Simulation summary

[DFT (r2SCAN)] orthorhombic InAl₃N₂P₂ (space group Cmm2): enthalpy of formation = -0.68 eV atom⁻¹